DFT results

| compound | symmetry | functional | remark | E_f [eV atom⁻¹] | expt. |
|---|---|---|---|---|---|
| CsKRb2Mg4Sb4 | I4mm, No. 107 | HSE06 | - | -0.68 | - |
| Ag2CdSnS4 | I-42m | r2SCAN+SOC | - | -0.47 | Ag2CdSnS4 (phase not stated): formation enthalpy -383.3 kJ/mol (298 K) |
| LaPtIrP2 | I-4m2, No. 119 | vdW-DF-cx | - | -0.87 | - |
| LaRhP | I4_1md, No. 109 | r2SCAN | - | -1.40 | - |
| ZnCdHg2SeTe3 | Pmm2, No. 25 | PBEsol | - | -0.28 | - |
| rhombohedral Bi2Te3 | R-3m, No. 166 | r2SCAN+rVV10 | doubtful: it includes the strain energy of another functional's geometry | -0.27 | formation enthalpy -77.4 kJ/mol, or -0.16 eV/atom (298 K) |
| TlGaAl3As5 | Imm2, No. 44 | PBEsol | - | -0.27 | - |
| KScCdF6 | P312, No. 149 | LDA | - | -3.26 | - |
| Cu5ZnSe | P4/mmm, No. 123 | AM05 | - | 0.00 | - |
| Ni2AuCu3 | P4/mmm | PBEsol | - | 0.04 | - |
| In6AlP4As3 | R3m, No. 160 | PBEsol | - | -0.23 | - |
| MgZn2S3 | R3m, No. 160 | MACE-MPA-0 (machine-learned potential) | - | -1.00 | - |
| Ba2Sr2Cd4Si3Ge | I4mm | r2SCAN+SOC | - | -0.42 | - |
| MoSi3C4 | P3m1, No. 156 | PBEsol | - | 0.01 | - |
| TiZn2 | P-3m1 | r2SCAN+SOC | - | -0.16 | - |
| Pb2CdSnTe4 | P4mm, No. 99 | HSE06 | - | -0.38 | - |